First-principles data

- gas-phase dissociative ionization e⁻ + SeMe(SiH3) → Se(SiH3)⁺ + CH3 + 2 e⁻: B2GP-PLYP-D3(BJ)//ωB97X-D3(BJ) (remark: not checked against measurements) minimum energy thermochemically required for the reaction at 0 K 11.62 eV